First-principles data

At the r2SCAN-D4//ωB97X-D3(BJ) level, the gas-phase ion-pair formation e⁻ + acnac → CH3C(O)CHC(CH3)N⁺ (rearranged) + CH3⁻ + e⁻ (parent molecule: the neutral radical of the 4-methylamino-3-penten-2-onato ligand) (remark: not checked against measurements) shows a thermochemical threshold at 0 K of 8.70 eV.

At the optB88-vdW//rev-vdW-DF2 level, Hf(N(CH3)2)(NH) adsorbed on Hf/N-terminated HfN(100) (remark: the same calculation in rev-vdW-DF2 missed its lab check; the program warned about an electronic state) shows a formation energy w.r.t. Hf(s) + CH4(g) + NH3(g) + H2(g) of -0.82 eV.

At the ωB97M-V//ωB97X-D3(BJ) level, the gas-phase dissociative ionization e⁻ + GeHMe2Cl → GeHMe2 + Cl⁺ + 2 e⁻ (remark: not checked against measurements) shows a thermochemical threshold at 0 K of 17.37 eV.

According to r2SCAN+rVV10, tetragonal (P42/nmc) Hf0.5Zr0.5O2 with Gd on 6.25% of the cation sites and compensating vacancies on 1.56% of the O sites (clamped to the polar phase's (111) plane at +2% biaxial strain, in its own lowest orientation, one quasi-random Hf15Zr15Gd2O63 cell) (remark: this method missed its lab check; the tetragonal cell is distorted, and is tetragonal only on average) has an energy above the polar Pca2_1 film of 8.9 meV per formula unit.

At the r2SCAN+rVV10 level, an antiparallel bilayer of SnS2 on GaSe with its upper layer shifted 5/12 of the cell's long diagonal from AbbA AcB stacking (sites lettered from the bottom, anions in capitals, strained to a common lattice, AbbA BaC is at 1/3) (remark: not checked against measurements) shows a ΔE_stack w.r.t. AbbA BaC of 8.73 meV per unit cell, a perpendicular distance between facing atomic planes of neighbouring layers of 3.248 angstrom and an electrostatic potential offset between vacuum plateaus (top minus bottom) of -64.0 mV.

At the HSE06 level, Ce on W's site in 2H-WS2 in P63/mmc (with the pure elements as reservoirs) (remark: not converged with the cell's size; a lower state may be missing; a hybrid suits this metal reservoir poorly; not checked against measurements) shows a defect formation energy at the valence band maximum (q = 0) of 0.56 eV.

According to optB88-vdW//rev-vdW-DF2, SiH3* -> SiH2* + H* on δ-Ni2Si(100) with Ni termination, in the b < a < c setting (remark: not checked against measurements) has a ΔrE for separately adsorbed species of 0.39 eV.

At the rev-vdW-DF2 level, a F monomer on the bare TiN(111) surface with Ti termination (remark: the same calculation in r2SCAN+rVV10 missed its lab check on barriers; the program warned about an electronic state) shows a lowest hopping diffusion barrier of 0.292 eV.

At the r2SCAN+rVV10//rev-vdW-DF2 level, W(cyclo[CCHCHCHCH])Cp adsorbed on W(110) (remark: the same calculation in rev-vdW-DF2 missed its lab check) shows an energy of formation from W(s), CH4(g) and H2(g) of 9.36 eV.

At the rev-vdW-DF2 level, an ordered monolayer of the thiol C18H38S (R-SH → RS* + H*, R = octadecyl, H* on a surface anion) on anatase-type TiO2 with a clean exposed (101) plane (2.58 molecules per nm², 1 per cell) (remark: protons moved, so the layer isn't quite the equation's product) shows a number of gauche defects in the chains of 0 per cell, an average number of bonds formed with the substrate of 1 per molecule and a distance from the adsorbed molecule's S to the surface Ti it is bonded to of 2.73 angstrom.

According to r2SCAN, antimony-doped 3C-SiC (F-43m) with [Sb_C] = 4.5×10²⁰ cm⁻³ (0.926% of that sublattice) (periodic array of neutral dopants, at the undoped r2SCAN lattice) (remark: not checked against measurements) has a SOC-induced change in EF − E_CBM (undoped host, rigid-band approximation, same electron concentration) of -0.001 eV.

At the r2SCAN+rVV10 level, cerium-doped tetragonal-phase Hf0.5Zr0.5O2 (P42/nmc), doping level 12.5% of cation sites (clamped to the polar phase's (111) plane at 0% biaxial strain, in its own lowest orientation, one quasi-random Hf14Zr14Ce4O64 cell) (remark: the tetragonal cell is distorted, and is tetragonal only on average) shows an effective coordination of Ce atoms of 7.6, an average bond distance of Ce to its bonded neighbors of 2.303 angstrom, an effective coordination of Hf atoms of 6.4, an average bond distance of Hf to its bonded neighbors of 2.124 angstrom, an effective coordination of Zr atoms of 6.8 and an average bond distance of Zr to its bonded neighbors of 2.163 angstrom.

At the rev-vdW-DF2 level, substitutional Co at a site 4.4 Å below the Ir(111) surface (remark: this method missed its lab check on pure metals) shows a substitution energy relative to bulk Ir and ferromagnetic bulk Co of 0.19 eV.

According to rev-vdW-DF2//r2SCAN+rVV10, the reaction AcOH → C2H3O2* + H* (by C-H scission; AcOH = acetic acid) on bare Cu(111) (0.88 nm² cell) (remark: not checked against measurements) has a ΔE_rxn (separated reactants → adsorbed products) of 0.23 eV.

According to r2SCAN, the (221) twin boundary in m-HfO2 has a r_void,max (void center to nearest nucleus) of 2.18 angstrom.

At the r2SCAN ΔSCF level, an O atom (neighbours In at 2.14 Å (which has 5 O), In at 2.18 Å (5 O), In at 2.28 Å (6 O), In at 2.33 Å (6 O); 2.43 Å from the defect) at interstitial H (charge -1; as H on metal; nearest metals In at 1.9 Å, In at 1.9 Å, In at 2.1 Å, In at 3.0 Å and In at 3.2 Å) in In-Zn-O in the amorphous phase (In:Zn at. ratio 5:1) (remark: not checked against measurements; a learned potential made the glass; usually not the lowest form at this charge; without the cell's charged background, about 0.2 eV higher per unit of positive charge) shows an O 1s XPS binding energy shift vs. the mean over O atoms in the defect-free film of 0.15 eV.